First-principles data

r2SCAN+rVV10 gives claudetite II (As2O3) a nearest neighbours (As–O) of 1.78 Å. r2SCAN+rVV10 predicts that Ge2Sb2Se5 (space group #164) has a nearest neighbours (Sb–Se) of 2.78 Å and a nearest neighbours (Ge–Se) of 2.79 Å. r2SCAN+rVV10 predicts that SnTe5 (space group #12) has a nearest neighbours (Sn–Te) of 2.97 Å and a nearest neighbours (Te–Te) of 3.01 Å. r2SCAN predicts that HoFeC2 (space group Amm2) has a nearest neighbours (C–C) of 1.42 Å, a nearest neighbours (Fe–C) of 1.92 Å and a nearest neighbours (Ho–C) of 2.58 Å. r2SCAN+rVV10 predicts that TlTeF5 (space group #62) has a nearest neighbours (Te–F) of 1.92 Å and a nearest neighbours (Tl–F) of 2.80 Å. r2SCAN gives BaSr2AlO4F (space group I4/mcm) a nearest neighbours (Al–O) of 1.78 Å, a nearest neighbours (Sr–O) of 2.50 Å, a nearest neighbours (Sr–F) of 2.57 Å and a nearest neighbours (Ba–F) of 2.80 Å. r2SCAN+rVV10 gives Ca2IrB (space group #160) a nearest neighbours (Ir–B) of 2.11 Å, a nearest neighbours (Ca–B) of 2.99 Å and a nearest neighbours (Ca–Ir) of 2.99 Å. r2SCAN gives zircon-type LuVO4 (space group I41/amd) a nearest neighbours (V–O) of 1.71 Å and a nearest neighbours (Lu–O) of 2.24 Å.